Computed values

At the DFT-r2SCAN level, the (0001) surface of Ti2TaMo2 [R-3m] (4.6 Å film) shows a mean distance to the nearest neighbour of 2.490 Å, a distance between the film's outermost nuclei of 3.214 Å and a shortest distance between two atoms of 2.430 Å.

At the DFT-r2SCAN level, the (001) surface of tetragonal V$_{4}$Rh$_{4}$Co [I4/mmm] (3.6 Å film) shows a mean distance to the nearest neighbour of 2.377 Å, a distance between the film's outermost nuclei of 1.982 Å and a shortest distance between two atoms of 2.376 Å.

At the DFT-HSE06 level, the (010) surface of orthorhombic ordered In$_{0.8}$Al$_{0.2}$P$_{0.2}$Sb$_{0.8}$ [Imm2] (11.2 Å film) shows a mean distance to the nearest neighbour of 2.678 Å, a distance between the film's outermost nuclei of 9.465 Å and a shortest distance between two atoms of 2.547 Å.

According to DFT-r2SCAN, the (110) surface of Ta3Nb4Rh [P4/mmm] (11.5 Å film) has a mean distance to the nearest neighbour of 2.745 Å, a distance between the film's outermost nuclei of 9.277 Å and a shortest distance between two atoms of 2.595 Å.

At the DFT-r2SCAN level, the (100) surface of LaGe [Cmcm] (11.3 Å film) shows a mean distance to the nearest neighbour of 2.856 Å, a distance between the film's outermost nuclei of 9.056 Å and a shortest distance between two atoms of 2.543 Å.

According to DFT-PBEsol, a thin film exposing the (001) face of HfSi (about 8 Å thick, with Ta for the outermost Hf) has a mean distance to the nearest neighbour of 2.515 Å, a height between the outermost atoms of 6.698 Å and a distance from a replaced site to the nearest atom of the rest of the film of 2.479 Å.

At the DFT-r2SCAN level, the (010) surface of orthorhombic In$_{3}$AsS$_{2}$ [Immm] (11.1 Å film) shows a mean distance to the nearest neighbour of 2.707 Å, a distance between the film's outermost nuclei of 9.232 Å and a shortest distance between two atoms of 2.650 Å.

According to DFT-r2SCAN, the (100) surface of AlB2P2As [I-4m2] (5.2 Å film) has a mean distance to the nearest neighbour of 2.058 Å and a shortest distance between two atoms of 1.923 Å.

According to DFT-HSE06, the (11-20) surface of trigonal ULa$_{2}$O$_{6}$ [P-3m1] (3.9 Å film) has a mean distance to the nearest neighbour of 2.122 Å, a distance between the film's outermost nuclei of 2.384 Å and a shortest distance between two atoms of 1.958 Å.

At the DFT-r2SCAN level, the (100) surface of orthorhombic ZrCoSi$_{3}$ [Cmmm] (7.6 Å film) shows a mean distance to the nearest neighbour of 2.336 Å, a distance between the film's outermost nuclei of 6.064 Å and a shortest distance between two atoms of 2.152 Å.

At the DFT-r2SCAN level, the (001) surface of Au5Cu6Zn [Immm] (5.9 Å film) shows a mean distance to the nearest neighbour of 2.614 Å, a distance between the film's outermost nuclei of 4.028 Å and a shortest distance between two atoms of 2.568 Å.

According to DFT-HSE06, the (10-10) surface of hexagonal Mg$_{3}$N$_{2}$ [P6$_{3}$/mmc] (9.0 Å film) has a mean distance to the nearest neighbour of 2.040 Å, a distance between the film's outermost nuclei of 7.750 Å and a shortest distance between two atoms of 1.926 Å.

At the r2SCAN+D3(BJ) level, an isolated sheet of trigonal HfSTe [P3m1] (1 layer) shows a mean distance to the nearest neighbour of 2.658 Å, a height between the outermost atoms of 3.154 Å and a lattice constant a of 3.806 Å.

According to DFT-PBEsol, the (100) surface of orthorhombic ordered PbSe$_{0.75}$Te$_{0.25}$ [Imm2] (12.4 Å film) has a mean distance to the nearest neighbour of 2.920 Å, a distance between the film's outermost nuclei of 9.868 Å and a shortest distance between two atoms of 2.853 Å.

At the DFT-r2SCAN level, the (10-10) surface of trigonal LaAu$_{2}$AgAl$_{2}$ [P-3m1] (11.5 Å film) shows a mean distance to the nearest neighbour of 2.678 Å, a distance between the film's outermost nuclei of 10.07 Å and a shortest distance between two atoms of 2.475 Å.

At the HSE06+D3 level, a sheet of Sr2TeBr2 [R-3m] (1 layer) shows a mean distance to the nearest neighbour of 3.123 Å, a height between the outermost atoms of 6.950 Å and a lattice constant a of 4.642 Å.

At the DFT-PBEsol level, the (100) surface of CaPd2SiP [I4mm] (6.2 Å film) shows a mean distance to the nearest neighbour of 2.462 Å, a distance between the film's outermost nuclei of 4.439 Å and a shortest distance between two atoms of 2.257 Å.

At the DFT-r2SCAN level, the (100) surface of tetragonal In$_{4}$SbTe$_{3}$ [I4/mmm] (15.3 Å film) shows a mean distance to the nearest neighbour of 3.030 Å, a distance between the film's outermost nuclei of 12.93 Å and a shortest distance between two atoms of 2.937 Å.

According to DFT-PBEsol, a thin film exposing the (100) face of CaPtAl (about 7 Å thick, with Si for the outermost Al) has a mean distance to the nearest neighbour of 2.565 Å, a height between the outermost atoms of 6.075 Å and a distance from a replaced site to the nearest atom of the rest of the film of 2.344 Å.

At the DFT-PBEsol level, a thin film exposing the (0001) face of La$_{2}$Pt$_{6}$Zn (about 12 Å thick (on the ordered crystal's own axes), with Ir for the outermost Pt) shows a mean distance to the nearest neighbour of 2.652 Å, a height between the outermost atoms of 9.916 Å and a distance from a replaced site to the nearest atom of the rest of the film of 2.544 Å.

At the DFT-PBEsol level, a thin film exposing the (110) face of Cd$_{2}$ZnSe$_{3}$ (about 8 Å thick ({21-30} on the underlying hexagonal axes), with S for the outermost Se) shows a mean distance to the nearest neighbour of 2.444 Å, a height between the outermost atoms of 7.118 Å and a distance from a replaced site to the nearest atom of the rest of the film of 2.290 Å.

According to DFT-PBEsol, the (100) surface of tetragonal YFePdSi$_{2}$ [I-4m2] (9.9 Å film) has a mean distance to the nearest neighbour of 2.456 Å, a distance between the film's outermost nuclei of 8.255 Å and a shortest distance between two atoms of 2.296 Å.

At the DFT-HSE06 level, the (010) surface of monoclinic ordered Ga$_{0.6}$Al$_{0.4}$As$_{0.6}$Sb$_{0.4}$ [Cm] (6.2 Å film) shows a mean distance to the nearest neighbour of 2.489 Å, a distance between the film's outermost nuclei of 4.868 Å and a shortest distance between two atoms of 2.429 Å.

At the DFT-r2SCAN level, the (11-20) surface of LaYAsSb [R3m] (6.5 Å film) shows a mean distance to the nearest neighbour of 2.950 Å, a distance between the film's outermost nuclei of 4.830 Å and a shortest distance between two atoms of 2.877 Å.

At the DFT-r2SCAN level, the (10-10) surface of hexagonal ZrCoZn [P-62m] (5.9 Å film) shows a mean distance to the nearest neighbour of 2.496 Å, a distance between the film's outermost nuclei of 4.402 Å and a shortest distance between two atoms of 2.414 Å.

At the DFT-HSE06 level, the (11-20) surface of rhombohedral KIrF$_{6}$ [R-3m] (11.4 Å film) shows a mean distance to the nearest neighbour of 1.997 Å, a distance between the film's outermost nuclei of 10.51 Å and a shortest distance between two atoms of 1.847 Å.

According to DFT-r2SCAN, the (001) surface of monoclinic LaSe$_{2}$ [P2$_{1}$/c] (16.8 Å film) has a mean distance to the nearest neighbour of 2.784 Å, a distance between the film's outermost nuclei of 15.23 Å and a shortest distance between two atoms of 2.468 Å.

According to DFT-r2SCAN, the (0001) surface of rhombohedral FeCo$_{2}$Ni$_{2}$ [R-3m] (10.1 Å film) has a mean distance to the nearest neighbour of 2.452 Å, a distance between the film's outermost nuclei of 8.115 Å and a shortest distance between two atoms of 2.445 Å.

According to DFT-r2SCAN, the (110) surface of tetragonal CoPd$_{3}$ [P4/mmm] (5.7 Å film) has a mean distance to the nearest neighbour of 2.596 Å, a distance between the film's outermost nuclei of 3.884 Å and a shortest distance between two atoms of 2.525 Å.

At the DFT-r2SCAN level, the (100) surface of LaNiSiN [P4/nmm] (5.7 Å film) shows a mean distance to the nearest neighbour of 2.027 Å, a distance between the film's outermost nuclei of 4.017 Å and a shortest distance between two atoms of 1.747 Å.

According to DFT-r2SCAN, the (001) surface of Hf2TaNbGe2 [Immm] (22.0 Å film) has a mean distance to the nearest neighbour of 2.746 Å, a distance between the film's outermost nuclei of 19.38 Å and a shortest distance between two atoms of 2.724 Å.

At the DFT-r2SCAN level, the (100) surface of tetragonal Ba$_{8}$La [I4/mmm] (19.0 Å film) shows a mean distance to the nearest neighbour of 4.176 Å, a distance between the film's outermost nuclei of 17.35 Å and a shortest distance between two atoms of 4.113 Å.